| Formula | Space group | System | Functional | Remark | Result | observed |
|---|---|---|---|---|---|---|
| hexagonal AlB3N4 | P-6m2 | - | LDA | - | atomic volume 10 Å³ per atom | - |
| CdCuO2 | P3m1 | +1.6% uniaxial strain along [0001] | PBEsol | doubtful | DOS within ~0.2 eV of E_F 0.643 states/eV per atom; maximum atom-resolved spin moment 0.456 μ_B | - |
| tetragonal tungsten trioxide | P4/nmm | - | PBE | - | shear sound speed (polycrystalline) 3.680 km/s; θ_D from elastic constants 500.9 K | WO3 (phase not stated): Debye temperature = 380 K (1 to 55 K, calorimetric, heat capacity) |
| monoclinic Sr2SbVO6 | Pm | under uniaxial strain of -1% in the [100] direction | PBE | - | a-axis lattice constant 3.844 Å; b lattice parameter 6.177 Å; c lattice constant 7.109 Å; ρ 4.530 g/cm3; average distance from each atom to its closest neighbor 1.996 Å; shortest Sr nearest-neighbour distance 2.528 Å | - |